DFT results

compound & space group & functional & density of states within about 0.4 eV of the Fermi energy [states/eV per atom] \\
\hline
Ti3Fe2Pd & P4/mmm & HSE & 0.331 \\